Within r²SCAN, a P-on-Si substitution adjacent to a P-on-Si substitution in sinoite (Si2N2O) (charge 0, atom: P with 3 N at 1.53 to 1.68 Å and 1 O at 1.58 Å, part of the defect) is found to have a P Bader charge q (ground state) of 3.55 e.
an extra P atom in amorphous WSi2 (relaxed from the largest voids, mean over sites) was studied in r²SCAN (remark: a learned potential made the glass), where its Q_B(P) at the TS of the lowest-E_a hop equals -1.15 e, its atoms-in-molecules (AIM) volume of P at the saddle of the easiest diffusion jump equals 17.4 Å3, its local moment on the P atom at the top of the lowest migration barrier equals 0 Bohr magnetons and its nearest-neighbour distance of P at the saddle point of the lowest-barrier hop equals 2.27 Å.
Within r²SCAN, P on Si's site next to a vacancy of O in ZrSiO4 (space group I41/amd) (charge -3, atom: P with 1 O at 1.68 Å and 1 Zr at 2.40 Å, part of the defect) is found to have a P Bader charge q (ground state) of 0.07 e.
A surface P atom (bonded to In, and to F and Cl of the adsorbate; 1.8 Å above the adsorbate-free surface's top heavy atom) beside reacted ClF3 (split into Cl (on In and P), 2 × F (on In) and F (on P)) on clean InP(110) surface (θ = 0.68 nm⁻²) was studied in r²SCAN on r²SCAN+rVV10 geometries (remark: other products may be lower; less sure, as electrons probably drifted into a level that the hole pulls down), where its q_Bader(P) with the core hole (hole charge included) equals 0.84 e.